First-principles data

ordered Mo₀.₂₅W₀.₇₅C in No. 8 was studied in optB86b-vdW (remark: doubtful: it includes the strain energy of another functional's geometry), where its energy of mixing from WC and MoC in the Cmcm structure equals -4.415 meV/atom.